Calculated properties

r2SCAN on r2SCAN+rVV10 geometries run on NH-terminated TiN(111) (1 ML of NH on the sites of the next N layer), C atom (in C6H18HfN3; bonded to 3 H and N; one of 6 alike) of the adsorbed product of the step N-H* + Hf(NMe2)4 → N-Hf(NMe2)3* + HNMe2, coverage 1.08 per nm² (remark: an idealized termination; the product may have lower forms) finished: Bader charge on C in the ground state = 0.36 e, initial-state C 1s CLS range over like atoms (max − min) = 0.42 eV
r2SCAN on r2SCAN+rVV10 geometries run on (101) surface of α-cristobalite SiO2 with a single-silanol density of 4.9 nm⁻², C atom (in a molecule with no bond to the surface; bonded to 4 C; one of 2 alike) of intact adsorbed 2,2,6,6-tetramethyl-3,5-heptanedione (enol), coverage 0.61 per nm² finished: Bader charge on C in the ground state = 0.09 e, Bader charge of C with the core hole (hole charge included) = -1.01 e, Bader electrons gained by the adsorbate upon core-hole creation (overestimates the charge transfer) = 0.05, initial-state C 1s CLS range over like atoms (max − min) = 0.05 eV
r2SCAN on r2SCAN+rVV10 geometries run on (111) surface of iridium with 25% of its fcc hollows occupied by oxygen in a 2×2 superstructure, C atom (bonded to 3 H and C; one of 3 alike) of intact adsorbed GaEt3, coverage 0.98 per nm² (remark: at best metastable, as a reacted form is lower) finished: Bader charge on C in the ground state = -0.04 e, Bader charge of C with the core hole (hole charge included) = -1.09 e, Bader electrons gained by the adsorbate upon core-hole creation (overestimates the charge transfer) = 0.45
r2SCAN on r2SCAN+rVV10 geometries run on gaseous methoxytrimethylsilane (SiMe3(OMe)), C atom (bonded to 3 H and O), isolated molecule finished: Bader charge on C in the ground state = 0.57 e, Bader charge of C with the core hole (hole charge included) = -0.56 e
r2SCAN on r2SCAN+rVV10 geometries run on bare RuAl(110) surface, C atom (bonded to H, 2 C and Ni, and to Ru of the surface; one of 2 alike) of intact adsorbed NiCp2, coverage 1.00 per nm² (remark: partly dissociated, with a bond stretched by over 18%) finished: Bader charge on C in the ground state = -0.15 e, Bader charge of C with the core hole (hole charge included) = -1.19 e, Bader electrons gained by the adsorbate upon core-hole creation (overestimates the charge transfer) = 0.82, initial-state C 1s CLS range over like atoms (max − min) = 0.19 eV
r2SCAN on r2SCAN+rVV10 geometries run on hydroxylated monoclinic HfO2(-111), with 2.3 terminal OH and 2.3 bridging OH per nm², C atom (bonded to 3 H and C; one of 3 alike) of intact adsorbed GaEt3, coverage 0.76 per nm² finished: Bader charge on C in the ground state = 0.02 e, Bader charge of C with the core hole (hole charge included) = -1.07 e, Bader electrons gained by the adsorbate upon core-hole creation (overestimates the charge transfer) = 0.11, initial-state C 1s CLS range over like atoms (max − min) = 0.26 eV
r2SCAN on r2SCAN+rVV10 geometries run on bare NiSi(010), in the setting Pnma, whose b is the shortest axis, C atom (in CH3Ga; bonded to 3 H and Ga) of reacted GaMe3 (split into CH3Ga (on Ni and Si) and 2 × CH3 (on Si)), coverage 0.89 per nm² (remark: the thin slab distorts; the surface is metastable, as it has a lower form; other products may be lower) finished: Bader charge on C in the ground state = -0.45 e, Bader charge of C with the core hole (hole charge included) = -1.21 e, Bader electrons gained by the adsorbate upon core-hole creation (overestimates the charge transfer) = 0.73
r²SCAN run on α-Al2O3, nearest-neighbor C_O–Ga_Al pair, charge -2, atom: C with 1 Ga at 1.86 Å and 4 Al at 1.88 to 2.01 Å, part of the defect finished: ground-state Bader charge of C = -2.59 e
r2SCAN on r2SCAN+rVV10 geometries run on clean (111) surface of aluminum, C atom (bonded to H and 2 C) of intact adsorbed acetylacetone (enol), coverage 0.91 per nm² finished: Bader charge on C in the ground state = 0.06 e, Bader charge of C with the core hole (hole charge included) = -1.27 e, Bader electrons gained by the adsorbate upon core-hole creation (overestimates the charge transfer) = 0.48
r2SCAN on r2SCAN+rVV10 geometries run on Ru(0001) surface with a 1/4 ML p(2×2) oxygen adlayer in hcp hollow sites, C atom (bonded to 3 H and Si; C-Si 1.86 Å; one of 4 alike) of intact adsorbed SiMe3(NHSiMe3), coverage 0.99 per nm² finished: Bader charge on C in the ground state = -0.69 e, initial-state C 1s CLS range over like atoms (max − min) = 0.25 eV
r2SCAN on r2SCAN+rVV10 geometries run on bare MgO(100) surface, C atom (bonded to H and 2 C) of intact adsorbed acetylacetone (enol), coverage 0.71 per nm² (remark: at best metastable, as a reacted form is lower; less sure, as electrons probably drifted into a level that the hole pulls down) finished: Bader charge of C with the core hole (hole charge included) = -1.27 e, Bader electrons gained by the adsorbate upon core-hole creation (overestimates the charge transfer) = 0.15
r2SCAN on r2SCAN+rVV10 geometries run on bare Ge(100), with buckled dimers (p(2×2)), C atom (bonded to 3 H and C) of intact adsorbed acetic acid, coverage 0.78 per nm² finished: Bader charge on C in the ground state = 0.07 e
r2SCAN on r2SCAN+rVV10 geometries run on bare amorphous InGaZnO4 substrate, C atom (in CF; bonded to F, and to O and Ga of the surface) of reacted CF2 (split into CF (on Ga and O) and F (on Ga and Zn)), coverage 0.86 per nm² (remark: one small patch, and a learned potential made the glass; other products may be lower) finished: Bader charge on C in the ground state = 1.35 e
r2SCAN on r2SCAN+rVV10 geometries run on bare NiAl(110) surface, C atom (in C3NiO3; bonded to O and Ni, and to Ni of the surface; one of 2 alike) of reacted Ni(CO)4 (split into C3NiO3 (on Al and Ni) and CO (on Ni)), coverage 1.08 per nm² (remark: other products may be lower) finished: Bader charge on C in the ground state = 0.79 e, Bader charge of C with the core hole (hole charge included) = 0.06 e, Bader electrons gained by the adsorbate upon core-hole creation (overestimates the charge transfer) = 1.07
r2SCAN on r2SCAN+rVV10 geometries run on clean (001) face of TiSi2 in the C54 structure, C atom (bonded to 3 H and Si; one of 2 alike) of intact adsorbed SiMe2(NMe2)2, coverage 0.64 per nm² (remark: the thin slab distorts; the surface is metastable, as it has a lower form; the hole is probably overscreened in this small cell) finished: Bader charge of C with the core hole (hole charge included) = -1.44 e, Bader electrons gained by the adsorbate upon core-hole creation (overestimates the charge transfer) = 0.37
r2SCAN on r2SCAN+rVV10 geometries run on gaseous diethyltellurium (TeEt2), C atom (bonded to 2 H, C and Te; one of 2 alike), isolated molecule finished: Bader charge on C in the ground state = -0.22 e, Bader charge of C with the core hole (hole charge included) = -1.13 e
r2SCAN on r2SCAN+rVV10 geometries run on pristine β-Si3N4(0001), C atom (in CH3; bonded to 3 H, and to Si of the surface; one of 2 alike) of reacted AlMe2Cl (split into Al (on N), 2 × CH3 (on Si) and Cl (on Si)), coverage 0.67 per nm² (remark: the surface is metastable, as it has a lower form; other products may be lower) finished: Bader charge on C in the ground state = -0.77 e, Bader charge of C with the core hole (hole charge included) = -1.40 e, Bader electrons gained by the adsorbate upon core-hole creation (overestimates the charge transfer) = 0.25
r2SCAN on r2SCAN+rVV10 geometries run on hydroxylated (-111) face of monoclinic-phase ZrO2 bearing 4.5 bridging OH groups per square nanometer, C atom (in C2H5S; bonded to 2 H, C and S) of the adsorbed product of the step OH* + EtSH → SEt* + H2O, coverage 0.75 per nm² (remark: the product may have lower forms) finished: Bader charge on C in the ground state = -0.10 e, Bader charge of C with the core hole (hole charge included) = -1.09 e, Bader electrons gained by the adsorbate upon core-hole creation (overestimates the charge transfer) = 0.25
r2SCAN on r2SCAN+rVV10 geometries run on OH/H-terminated Si(100)-(2×1) (one of each per dimer, all OH on the same side of the dimer row), C atom (in C9H24HfN3; bonded to 2 H, N and C; one of 3 alike) of the adsorbed product of the step O-H* + Hf(NEtMe)4 → O-Hf(NEtMe)3* + HNEtMe, coverage 0.85 per nm² (remark: the product may have lower forms) finished: Bader charge on C in the ground state = 0.39 e, Bader charge of C with the core hole (hole charge included) = -0.75 e, Bader electrons gained by the adsorbate upon core-hole creation (overestimates the charge transfer) = 0.09, initial-state C 1s CLS range over like atoms (max − min) = 0.14 eV
r2SCAN on r2SCAN+rVV10 geometries run on clean (0001) surface of cobalt, C atom (in C6H15NSi; bonded to H, N and 2 C; one of 2 alike) of reacted SiH3(NiPr2) (split into C6H15NSi (on Co) and 2 × H (on Co)), coverage 1.19 per nm² (remark: other products may be lower; the hole is probably overscreened in this small cell) finished: Bader charge of C with the core hole (hole charge included) = -0.73 e, Bader electrons gained by the adsorbate upon core-hole creation (overestimates the charge transfer) = 0.57
r2SCAN on r2SCAN+rVV10 geometries run on amorphous Si2N2O with 1.7 NH2, 3.4 OH and 3.4 NH per nm², C atom (in C2H4O; bonded to H, O and C, and to N of the surface) of reacted MeCHO (turned into C2H6NO (with NH2 from the slab, on Si)), coverage 0.85 per nm² (remark: one small patch, and a learned potential made the glass; the surface is metastable, as it has a lower form; other products may be lower) finished: Bader charge on C in the ground state = 0.91 e, Bader charge of C with the core hole (hole charge included) = -0.21 e, Bader electrons gained by the adsorbate upon core-hole creation (overestimates the charge transfer) = 0.69
r2SCAN on r2SCAN+rVV10 geometries run on clean (111) surface of rhodium, C atom (bonded to 3 H and C) of intact adsorbed EtSH, coverage 1.01 per nm² (remark: at best metastable, as a reacted form is lower) finished: Bader charge on C in the ground state = 0.06 e
r2SCAN on r2SCAN+rVV10 geometries run on clean (111) surface of copper, C atom (bonded to 3 H and C) of intact adsorbed MeCHO, coverage 1.14 per nm² finished: Bader charge on C in the ground state = 0.00 e
r2SCAN on r2SCAN+rVV10 geometries run on bare W(110), C atom (in C8H24N4Ta; bonded to 3 H and N; C-N 1.47 Å; one of 6 alike) of reacted Ta(NMe2)5 (split into C8H24N4Ta (on W) and C2H6N (on W)), coverage 0.88 per nm² (remark: other products may be lower) finished: Bader charge on C in the ground state = 0.25 e, Bader charge of C with the core hole (hole charge included) = -0.82 e, Bader electrons gained by the adsorbate upon core-hole creation (overestimates the charge transfer) = 0.60, initial-state C 1s CLS range over like atoms (max − min) = 0.16 eV
r2SCAN on r2SCAN+rVV10 geometries run on bare CoSi2(111) slab whose topmost trilayer is Si–Co–Si, C atom (bonded to 3 H and C) of intact adsorbed EtSH, coverage 0.91 per nm² (remark: the hole is probably overscreened in this small cell; a charge-transfer final state, so the main line may lie higher) finished: Bader charge of C with the core hole (hole charge included) = -1.08 e, Bader electrons gained by the adsorbate upon core-hole creation (overestimates the charge transfer) = 0.43
r2SCAN on r2SCAN+rVV10 geometries run on hydroxylated w-ZnO(0001) with a bridging OH coverage of 5.6 nm⁻², C atom (in CH3; bonded to 3 H, and to Zn of the surface) of reacted InMe3 (split into C2H6In (on O) and CH3 (on Zn)), coverage 0.92 per nm² (remark: the slab has an unscreened polarization field; other products may be lower) finished: Bader charge on C in the ground state = -0.35 e, Bader charge of C with the core hole (hole charge included) = -1.17 e, Bader electrons gained by the adsorbate upon core-hole creation (overestimates the charge transfer) = 0.37
r2SCAN on r2SCAN+rVV10 geometries run on gaseous ethylamine (EtNH2), C atom (bonded to 2 H, N and C), isolated molecule finished: Bader charge on C in the ground state = 0.39 e, Bader charge of C with the core hole (hole charge included) = -0.73 e
r²SCAN run on V [Im-3m], C bound to a monovacancy, C next to 6 V (remark: run without spin, though r2SCAN would give the crystal moments) finished: QTAIM atomic charge q(C) = -1.85 e, V_Bader(C) = 10.6 Å³
r2SCAN on r2SCAN+rVV10 geometries run on p(2×1)-O/Mo(110) (0.5 ML, threefold hollow), C atom (bonded to F and 2 C; one of 2 alike) of intact adsorbed hexafluorobutadiene, coverage 0.89 per nm² (remark: a bond of the surface opens) finished: Bader charge on C in the ground state = 0.64 e, Bader charge of C with the core hole (hole charge included) = -0.48 e, Bader electrons gained by the adsorbate upon core-hole creation (overestimates the charge transfer) = 0.68, initial-state C 1s CLS range over like atoms (max − min) = 0.05 eV